formula & space group & system & theory & substitutional energy [eV] \\
\hline
ordered Cd$_{0.5}$Zn$_{0.5}$Te & P3m1, No. 156 & aluminum substituting for zinc (Al$_{Zn}$), under +1.5% of biaxial strain in the (0001) plane, 1 in 9 & MACE-MPA-0 (machine-learned potential) & 0.36 \\
Al$_{5}$GaAs$_{6}$ & Pmm2, No. 25 & carbon substituting for arsenic (C$_{As}$) (site 1 of 4), 1 in 12 & DFT (PBE) & 2.26 \\